r²SCAN predicts that W at the Y position (W_Y) in yttrium aluminum garnet (YAG) (remark: the spin is unsure) has a local moment on the W atom (charge +1, in its PAW sphere) of 1.75 μB and a local moment on the W atom (charge 0, in its PAW sphere) of 0.90 μB.
r²SCAN predicts that a W interstitial (Wᵢ) in α-aluminum fluoride (remark: the spin is unsure; a lower state may be missing; this charge state isn't settled) has a local moment on the W atom (charge -1, in its PAW sphere) of 0.91 μB and a local moment on the W atom (charge -2, in its PAW sphere) of 1.64 μB.
r²SCAN gives W on Y's site in YAl3N4 (Cm) (an ordered alloy) (remark: the spin is unsure) a local moment on the W atom (charge 0, in its PAW sphere) of 0.80 μB.
r²SCAN+rVV10 gives a W interstitial (Wᵢ) in CdI2-type hafnium disulfide (remark: a lower state may be missing; the spin is unsure; this charge state isn't settled) a local moment on the W atom (charge +4, in its PAW sphere) of 1.61 μB, a local moment on the W atom (charge +3, in its PAW sphere) of 2.10 μB and a local moment on the W atom (charge +2, in its PAW sphere) of 1.58 μB.
r²SCAN predicts that a W interstitial (Wᵢ) in alpha-alumina (remark: the spin is unsure; a lower state may be missing) has a local moment on the W atom (charge +1, in its PAW sphere) of 0.82 μB.
r²SCAN predicts that interstitial W in rutile TiO2 (P42/mnm) (remark: the spin is unsure; a lower state may be missing; this charge state isn't settled) has a local moment on the W atom (charge +1, in its PAW sphere) of 0.59 μB.
r²SCAN gives W at the Zr position (W_Zr) in monoclinic HfZrO₄ (HZO) (P2₁, no. 4) (an ordered alloy) (remark: the spin is unsure) a local moment on the W atom (charge +1, in its PAW sphere) of 0.84 μB, a local moment on the W atom (charge 0, in its PAW sphere) of 1.66 μB, a local moment on the W atom (charge -2, in its PAW sphere) of 1.63 μB and a local moment on the W atom (charge -3, in its PAW sphere) of 0.86 μB.
r²SCAN gives W at the In position (W_In) in monoclinic Al₇InN₈ (Cm, no. 8) (an ordered alloy) (remark: the spin is unsure) a local moment on the W atom (charge +1, in its PAW sphere) of 1.57 μB, a local moment on the W atom (charge 0, in its PAW sphere) of 1.95 μB and a local moment on the W atom (charge -1, in its PAW sphere) of 2.35 μB.
r²SCAN predicts that W at the La position (W_La) in A-lanthanum oxide (remark: the spin is unsure) has a local moment on the W atom (charge 0, in its PAW sphere) of 0.78 μB and a local moment on the W atom (charge -1, in its PAW sphere) of 1.51 μB.
r²SCAN predicts that W on Li's site in ferroelectric LiTaO3 (R3c) (remark: the spin is unsure) has a local moment on the W atom (charge +4, in its PAW sphere) of 0.79 μB, a local moment on the W atom (charge +3, in its PAW sphere) of 1.57 μB, a local moment on the W atom (charge +2, in its PAW sphere) of 2.24 μB and a local moment on the W atom (charge +1, in its PAW sphere) of 1.59 μB.